Computed values

HgGaSTe in P-3m1 by r2SCAN+D3(BJ) -> formation energy -0.35 eV/atom